Compound & Space group & Method & Bulk modulus [GPa] \\
\hline
intermetallic NbW3 & Immm & MACE-MPA-0 (machine-learned potential) & 329 \\
TaPd2Zn & P4/mmm & PBEsol & 195 \\